Calculated properties

| Crystal | Space group | Functional | Result |
|---|---|---|---|
| HfSe₂ | P6₃/mmc, hexagonal | optB88-vdW | shear modulus (Hill average) 17.00 GPa; Young's modulus (Hill average) 44.23 GPa; energy relative to the octahedral (1T) structure 191.2 meV/atom |
| TaMnB2 | Amm2 | PBEsol | lattice constant a 3.025 Å; lattice constant b 3.157 Å; lattice constant c 8.142 Å; density 11.00 g/cm³; mean distance to the nearest neighbour 2.035 Å; shortest distance from B to its first shell of neighbours 1.795 Å |